[r²SCAN] ferroelectric LiTaO3: computed band gap Eg = 4.32 eV [experiment: band gap 4.7 eV]
[HSE06] AsTeS2 (space group P1): computed band gap Eg = 1.51 eV